| formula | space group | case | functional | remark | result |
|---|---|---|---|---|---|
| amorphous In-Ga-Zn-O (In:Ga:Zn = 2:3:1) | - | Zn atom (neighbours O at 1.94, 1.95, 2.05 and 2.39 Å; H at 1.67 Å; nearest metal Zn at 2.93 Å; 1.67 Å from the defect) at interstitial H (charge -1; as H on metal; nearest metals Zn at 1.7 Å, Ga at 2.0 Å, In at 2.2 Å, In at 2.3 Å and Zn at 2.9 Å) | r²SCAN | not checked against measurements; a learned potential made the glass; usually not the lowest form at this charge; without the cell's charged background, about 0.2 eV higher per unit of positive charge; with the core hole its sign may differ | Zn 1s binding energy shift in the initial-state approximation, relative to the Zn mean in the pristine film 0.02 eV; Zn 1s BE shift (initial state only, same atom, defective minus pristine) 0.00 eV |
| NbC | Fm-3m | Sn_{Nb} center, rich limits set by the pure elements or spontaneous vacancies, ignoring other compounds | optB86b-vdW on r2SCAN geometries | not checked against measurements | defect formation energy of dissolved Sn, Nb-rich chemical potentials, bulk Sn reference 4.29 eV; defect formation energy of dissolved Sn, C-rich chemical potentials, bulk Sn reference 4.17 eV |